Simulation summary

- Rb3IrF8 in P6_3mc: DFT (r2SCAN) SOC-corrected cohesive energy 3.72 eV per atom
- Mo3CoPtN in P213: DFT (r2SCAN) N 2p orbital occupancy per atom 4.0, occupied N 2p band centre relative to E_F -6.31 eV
- K2Na2Eu4Ta2O13 in C2/c: DFT (r2SCAN) effective electron mass in the c direction 32 m_e
- VFe2Pd8 in C2/m: DFT (r2SCAN) resistivity–mean free path product along the worst axis 23.3 ×10⁻¹⁶ Ω m², spin polarization of the current 47 %
- Ca2Rh3In in R-3m: DFT (r2SCAN) average atomic basin volume of calcium from Bader analysis 13.4 Å^3, average atomic basin volume of rhodium from Bader analysis 22.8 Å^3, average atomic basin volume of indium from Bader analysis 19.6 Å^3
- K2RhTe3O12 in R-3m: DFT (r2SCAN) conduction-band effective mass 9.30 m_e
- Zr3Cu4Si6 in I4/mmm: DFT (r2SCAN) plasma energy 3.52 eV, Fermi velocity v_F (rms) 5.97 ×10⁵ m/s, bulk resistivity × electron mean free path 24.5 ×10⁻¹⁶ Ω m², plasma frequency along the direction where it is lowest 2.25 eV, maximum plasma frequency 4.01 eV, ρ × λ (best axis) 19.4 ×10⁻¹⁶ Ω m²
- ThCo2Sn2 in P4/nmm: DFT (r2SCAN) resistivity–mean free path product along the worst axis 34.5 ×10⁻¹⁶ Ω m²
- Ca2Ni3O8 in C2/m: r²SCAN+U formation energy -1.59 eV per atom
- PbHgBr4 in C2/m: r²SCAN+rVV10 calculated bandgap 1.93 eV
- VW3Mo2 in Cmmm: DFT (r2SCAN) unscreened Drude plasma frequency ħω_p 6.62 eV, minimum principal-axis bare plasma energy ħω_p,min 6.52 eV, lowest plasmon excitation energy 10.84 eV, LSPR quality factor −ε′/ε″ (λ = 633 nm) 0.04, fraction of incident sunlight absorbed by an opaque specimen 36 %, luminous transmittance of a 10 nm thick film 17 %
- Ag2AuSn2 in P-1: DFT (r2SCAN) stiffness coefficient c44 21.0 GPa, stiffness coefficient c55 10.1 GPa, stiffness coefficient c66 12.2 GPa, stiffness coefficient c14 4.5 GPa, stiffness coefficient c15 0.0 GPa, stiffness coefficient c16 0.0 GPa
- Zr5NiPb3 in P6_3/mcm: DFT (r2SCAN) optical absorption per unit volume of a small spherical particle in water between 400 and 700 nm 13 μm²/μm³, optical absorption per unit volume of a small spherical particle in water between 700 and 1350 nm 6.0 μm²/μm³
- NaTiGe(PO4)3 in R-3: DFT (r2SCAN) calculated direct gap E_g^dir 3.59 eV
- Ba2Rh3IrSn4 in P-4m2: DFT (r2SCAN) orbital-resolved DOS at E_F for Ba 5d (eV⁻¹ per Ba atom) 0.48, orbital-resolved DOS at E_F for Rh 4d (eV⁻¹ per Rh atom) 0.63, orbital-resolved DOS at E_F for Ir 5d (eV⁻¹ per Ir atom) 0.49, orbital-resolved DOS at E_F for Sn 5s (eV⁻¹ per Sn atom) 0.051, orbital-resolved DOS at E_F for Sn 5p (eV⁻¹ per Sn atom) 0.51
- Li3Mg2F7 in Cmc21: DFT (r2SCAN) calculated direct gap E_g^dir 8.57 eV